B3PW91 gives tetragonal B₂AsN in P4̄m2 (at 8 GPa) a calculated minimum vertical band gap of 1.167 eV.